{"formula": "SiCl₃I on the silicon-terminated PtSi(011) surface, Miller index referred to axes b < a < c", "xc": "detailed balance with unit sticking on r2SCAN+rVV10//rev-vdW-DF2", "remark": "the same calculation in rev-vdW-DF2 missed its lab check on binding energies", "log10 of the desorption rate constant in s⁻¹ (200 °C)": 11.7, "log10 of the desorption rate constant in s⁻¹ (300 °C)": 12.4, "log10 of the desorption rate constant in s⁻¹ (400 °C)": 13.0}
{"formula": "Al(N(CH₃)₂)(CH₃)₂ adspecies on the (111) surface of Al/Sc-terminated Al₃Sc", "xc": "detailed balance with unit sticking on r2SCAN+rVV10//rev-vdW-DF2", "remark": "the same calculation in rev-vdW-DF2 missed its lab check on binding energies", "log10 of the desorption rate constant in s⁻¹ (200 °C)": 1.2, "log10 of the desorption rate constant in s⁻¹ (300 °C)": 4.4, "log10 of the desorption rate constant in s⁻¹ (400 °C)": 6.5}
{"formula": "Al(N(CH3)2)2(CH3O) adsorbed on Al-terminated Al3Ta(110)", "xc": "detailed balance with unit sticking on r2SCAN+rVV10//rev-vdW-DF2", "remark": "the same calculation in rev-vdW-DF2 missed its lab check on binding energies", "log10 of the desorption rate constant in s⁻¹ (200 °C)": -16.9, "log10 of the desorption rate constant in s⁻¹ (300 °C)": -10.2, "log10 of the desorption rate constant in s⁻¹ (400 °C)": -5.6}
{"formula": "HN(CH₃)₂ adsorbed on NiSi(111) exposing both Ni and Si atoms", "xc": "detailed balance with unit sticking on optB88-vdW//rev-vdW-DF2", "remark": "the same calculation in rev-vdW-DF2 missed its lab check on binding energies", "log10 of the desorption rate constant in s⁻¹ (200 °C)": 1.7, "log10 of the desorption rate constant in s⁻¹ (300 °C)": 4.4, "log10 of the desorption rate constant in s⁻¹ (400 °C)": 6.2}
{"formula": "AlF₃ on Mo(111)", "xc": "detailed balance with unit sticking on RPBE//rev-vdW-DF2", "remark": "the same calculation in rev-vdW-DF2 missed its lab check on binding energies", "log10 of the desorption rate constant in s⁻¹ (200 °C)": -9.1, "log10 of the desorption rate constant in s⁻¹ (300 °C)": -4.6, "log10 of the desorption rate constant in s⁻¹ (400 °C)": -1.4}
{"formula": "CH₃CHNCH₃ adsorbed on IrAl(110) exposing both Al and Ir atoms", "xc": "detailed balance with unit sticking on optB88-vdW//rev-vdW-DF2", "remark": "the same calculation in rev-vdW-DF2 missed its lab check on binding energies", "log10 of the desorption rate constant in s⁻¹ (200 °C)": 4.1, "log10 of the desorption rate constant in s⁻¹ (300 °C)": 6.7, "log10 of the desorption rate constant in s⁻¹ (400 °C)": 8.4}
{"formula": "surface-bound MoF₄ on silicon-terminated Mo₃Si(110)", "xc": "detailed balance with unit sticking on optB88-vdW//rev-vdW-DF2", "remark": "the same calculation in rev-vdW-DF2 missed its lab check on binding energies; a bond is so stretched that an adsorbate may be little more than its pieces", "log10 of the desorption rate constant in s⁻¹ (200 °C)": -15.9, "log10 of the desorption rate constant in s⁻¹ (300 °C)": -9.8, "log10 of the desorption rate constant in s⁻¹ (400 °C)": -5.6}
{"formula": "SiH3F adsorbed on Si-terminated C49-TiSi2(021) (axes a < c < b)", "xc": "detailed balance with unit sticking on rev-vdW-DF2", "remark": "this method missed its lab check on binding energies", "log10 of the desorption rate constant in s⁻¹ (200 °C)": 12.3, "log10 of the desorption rate constant in s⁻¹ (300 °C)": 12.8, "log10 of the desorption rate constant in s⁻¹ (400 °C)": 13.1}
{"formula": "CH₃Br adsorbed on Si-terminated t-MoSi₂(112)", "xc": "detailed balance with unit sticking on r2SCAN+rVV10//rev-vdW-DF2", "remark": "the same calculation in rev-vdW-DF2 missed its lab check on binding energies", "log10 of the desorption rate constant in s⁻¹ (200 °C)": 10.1, "log10 of the desorption rate constant in s⁻¹ (300 °C)": 10.8, "log10 of the desorption rate constant in s⁻¹ (400 °C)": 11.2}
{"formula": "atomic I adsorbed on Ni-terminated δ-Ni2Si(100) (axes b < a < c)", "xc": "detailed balance with unit sticking on rev-vdW-DF2", "remark": "this method missed its lab check on binding energies", "log10 of the desorption rate constant in s⁻¹ (200 °C)": -18.6, "log10 of the desorption rate constant in s⁻¹ (300 °C)": -12.9, "log10 of the desorption rate constant in s⁻¹ (400 °C)": -8.9}
{"formula": "MoF5 adsorbed on Mo/N-terminated β-Mo2N(001)", "xc": "detailed balance with unit sticking on rev-vdW-DF2", "remark": "this method missed its lab check on binding energies", "log10 of the desorption rate constant in s⁻¹ (200 °C)": -37.7, "log10 of the desorption rate constant in s⁻¹ (300 °C)": -27.7, "log10 of the desorption rate constant in s⁻¹ (400 °C)": -20.7}
{"formula": "HN(CH₃)₂ on Ir(111)", "xc": "detailed balance with unit sticking on rev-vdW-DF2", "remark": "this method missed its lab check on binding energies", "log10 of the desorption rate constant in s⁻¹ (200 °C)": 1.8, "log10 of the desorption rate constant in s⁻¹ (300 °C)": 4.5, "log10 of the desorption rate constant in s⁻¹ (400 °C)": 6.3}
{"formula": "Al(Me-amd)(C₂H₅)₂ surface species on Al/Ni-terminated NiAl(110)", "case": "Me-amd: N,N'-dimethylacetamidinate", "xc": "detailed balance with unit sticking on r2SCAN+rVV10//rev-vdW-DF2", "remark": "the same calculation in rev-vdW-DF2 missed its lab check on binding energies", "log10 of the desorption rate constant in s⁻¹ (200 °C)": 5.0, "log10 of the desorption rate constant in s⁻¹ (300 °C)": 7.8, "log10 of the desorption rate constant in s⁻¹ (400 °C)": 9.8}
{"formula": "cyclo[CH(CH₂CH₃)CH₂CH₂CH₂CH₂](ads) on Ru(0001)", "xc": "detailed balance with unit sticking on optB88-vdW//rev-vdW-DF2", "remark": "the same calculation in rev-vdW-DF2 missed its lab check on binding energies", "log10 of the desorption rate constant in s⁻¹ (200 °C)": 6.6, "log10 of the desorption rate constant in s⁻¹ (300 °C)": 8.4, "log10 of the desorption rate constant in s⁻¹ (400 °C)": 9.6}
{"formula": "Cl/γ-TiAl(110) (Al termination)", "xc": "detailed balance with unit sticking on r2SCAN+rVV10//rev-vdW-DF2", "remark": "the same calculation in rev-vdW-DF2 missed its lab check on binding energies; the slab's lower magnetic state isn't used", "log10 of the desorption rate constant in s⁻¹ (200 °C)": -24.1, "log10 of the desorption rate constant in s⁻¹ (300 °C)": -17.5, "log10 of the desorption rate constant in s⁻¹ (400 °C)": -12.8}
{"formula": "SiI3CH2CHCH2 adsorbed on Si-terminated NiSi2(111)", "xc": "detailed balance with unit sticking on r2SCAN+rVV10//rev-vdW-DF2", "remark": "the same calculation in rev-vdW-DF2 missed its lab check on binding energies", "log10 of the desorption rate constant in s⁻¹ (200 °C)": 5.2, "log10 of the desorption rate constant in s⁻¹ (300 °C)": 7.8, "log10 of the desorption rate constant in s⁻¹ (400 °C)": 9.5}
{"formula": "AlF₃ on Rh(111)", "xc": "detailed balance with unit sticking on RPBE//rev-vdW-DF2", "remark": "the same calculation in rev-vdW-DF2 missed its lab check on binding energies", "log10 of the desorption rate constant in s⁻¹ (200 °C)": 10.7, "log10 of the desorption rate constant in s⁻¹ (300 °C)": 11.6, "log10 of the desorption rate constant in s⁻¹ (400 °C)": 12.2}
{"formula": "SiHCl₃ adsorbed on Ti₅Si₃(0001) exposing both Si and Ti atoms", "xc": "detailed balance with unit sticking on rev-vdW-DF2", "remark": "this method missed its lab check on binding energies; the program warned about an electronic state", "log10 of the desorption rate constant in s⁻¹ (200 °C)": -10.5, "log10 of the desorption rate constant in s⁻¹ (300 °C)": -5.7, "log10 of the desorption rate constant in s⁻¹ (400 °C)": -2.4}
{"formula": "PH₃ adsorbed on CoSi(100) exposing both Co and Si atoms", "xc": "detailed balance with unit sticking on rev-vdW-DF2", "remark": "this method missed its lab check on binding energies", "log10 of the desorption rate constant in s⁻¹ (200 °C)": -0.6, "log10 of the desorption rate constant in s⁻¹ (300 °C)": 2.2, "log10 of the desorption rate constant in s⁻¹ (400 °C)": 4.2}
{"formula": "surface-bound NH₃ on silicon-terminated CoSi₂(111)", "xc": "detailed balance with unit sticking on RPBE//rev-vdW-DF2", "remark": "the same calculation in rev-vdW-DF2 missed its lab check on binding energies", "log10 of the desorption rate constant in s⁻¹ (200 °C)": 11.5, "log10 of the desorption rate constant in s⁻¹ (300 °C)": 12.1, "log10 of the desorption rate constant in s⁻¹ (400 °C)": 12.6}
{"formula": "surface-bound CH₃CCH on silicon-terminated TaSi₂(101̄2)", "xc": "detailed balance with unit sticking on RPBE//rev-vdW-DF2", "remark": "the same calculation in rev-vdW-DF2 missed its lab check on binding energies", "log10 of the desorption rate constant in s⁻¹ (200 °C)": 0.9, "log10 of the desorption rate constant in s⁻¹ (300 °C)": 3.8, "log10 of the desorption rate constant in s⁻¹ (400 °C)": 5.8}
{"formula": "O3 adsorbed on Pt(111)", "xc": "detailed balance with unit sticking on rev-vdW-DF2", "remark": "this method missed its lab check on binding energies", "log10 of the desorption rate constant in s⁻¹ (200 °C)": -2.6, "log10 of the desorption rate constant in s⁻¹ (300 °C)": 0.7, "log10 of the desorption rate constant in s⁻¹ (400 °C)": 3.0}
{"formula": "CH₃F on Cu(111)", "xc": "detailed balance with unit sticking on r2SCAN+rVV10//rev-vdW-DF2", "remark": "the same calculation in rev-vdW-DF2 missed its lab check on binding energies", "log10 of the desorption rate constant in s⁻¹ (200 °C)": 11.6, "log10 of the desorption rate constant in s⁻¹ (300 °C)": 11.9, "log10 of the desorption rate constant in s⁻¹ (400 °C)": 12.1}
{"formula": "Co(CO)3(NO) adsorbed on Al/Co-terminated CoAl(110)", "xc": "detailed balance with unit sticking on rev-vdW-DF2", "remark": "this method missed its lab check on binding energies; some starts fell apart, so it may be short-lived", "log10 of the desorption rate constant in s⁻¹ (200 °C)": -11.6, "log10 of the desorption rate constant in s⁻¹ (300 °C)": -6.4, "log10 of the desorption rate constant in s⁻¹ (400 °C)": -2.8}
{"formula": "I2 adsorbed on Si-terminated IrSi(011) (axes b < a < c)", "xc": "detailed balance with unit sticking on r2SCAN+rVV10//rev-vdW-DF2", "remark": "the same calculation in rev-vdW-DF2 missed its lab check on binding energies; some starts fell apart, so it may be short-lived", "log10 of the desorption rate constant in s⁻¹ (200 °C)": 2.0, "log10 of the desorption rate constant in s⁻¹ (300 °C)": 4.3, "log10 of the desorption rate constant in s⁻¹ (400 °C)": 5.9}
{"formula": "cyclo[CH2CH2CH2CH2CH2CH2] adsorbed on W(110)", "xc": "detailed balance with unit sticking on r2SCAN+rVV10//rev-vdW-DF2", "remark": "the same calculation in rev-vdW-DF2 missed its lab check on binding energies", "log10 of the desorption rate constant in s⁻¹ (200 °C)": 7.1, "log10 of the desorption rate constant in s⁻¹ (300 °C)": 8.5, "log10 of the desorption rate constant in s⁻¹ (400 °C)": 9.5}
{"formula": "AlH2(hfac) adsorbed on Al-terminated θ-CuAl2(001)", "case": "hfac: hexafluoroacetylacetonate", "xc": "detailed balance with unit sticking on RPBE//rev-vdW-DF2", "remark": "the same calculation in rev-vdW-DF2 missed its lab check on binding energies", "log10 of the desorption rate constant in s⁻¹ (200 °C)": 8.1, "log10 of the desorption rate constant in s⁻¹ (300 °C)": 10.0, "log10 of the desorption rate constant in s⁻¹ (400 °C)": 11.4}
{"formula": "surface-bound NbCl₄ on silicon-terminated NbSi₂(101̄2)", "xc": "detailed balance with unit sticking on rev-vdW-DF2", "remark": "this method missed its lab check on binding energies", "log10 of the desorption rate constant in s⁻¹ (200 °C)": -11.5, "log10 of the desorption rate constant in s⁻¹ (300 °C)": -6.3, "log10 of the desorption rate constant in s⁻¹ (400 °C)": -2.6}
{"formula": "Al(acac)I2 adsorbed on Al/Rh-terminated RhAl(110)", "case": "acac: acetylacetonate", "xc": "detailed balance with unit sticking on RPBE//rev-vdW-DF2", "remark": "the same calculation in rev-vdW-DF2 missed its lab check on binding energies; an adsorbate has partly split; some starts fell apart, so it may be short-lived", "log10 of the desorption rate constant in s⁻¹ (200 °C)": 3.1, "log10 of the desorption rate constant in s⁻¹ (300 °C)": 5.7, "log10 of the desorption rate constant in s⁻¹ (400 °C)": 7.4}
{"formula": "SiCl₃I bound to the Si-terminated (210) face of HfSi (unit cell with b < c < a)", "xc": "detailed balance with unit sticking on r2SCAN+rVV10//rev-vdW-DF2", "remark": "the same calculation in rev-vdW-DF2 missed its lab check on binding energies; an adsorbate has partly split", "log10 of the desorption rate constant in s⁻¹ (200 °C)": -4.8, "log10 of the desorption rate constant in s⁻¹ (300 °C)": -1.1, "log10 of the desorption rate constant in s⁻¹ (400 °C)": 1.4}
{"formula": "Cl adatom on Al-terminated RuAl(100)", "xc": "detailed balance with unit sticking on rev-vdW-DF2", "remark": "this method missed its lab check on binding energies", "log10 of the desorption rate constant in s⁻¹ (200 °C)": -30.5, "log10 of the desorption rate constant in s⁻¹ (300 °C)": -22.8, "log10 of the desorption rate constant in s⁻¹ (400 °C)": -17.4}
{"formula": "cyclo[C(CH₂CH₃)CH₂CH₂CH₂CH](ads) on Co(0001)", "xc": "detailed balance with unit sticking on r2SCAN+rVV10//rev-vdW-DF2", "remark": "the same calculation in rev-vdW-DF2 missed its lab check on binding energies", "log10 of the desorption rate constant in s⁻¹ (200 °C)": 4.0, "log10 of the desorption rate constant in s⁻¹ (300 °C)": 6.5, "log10 of the desorption rate constant in s⁻¹ (400 °C)": 8.2}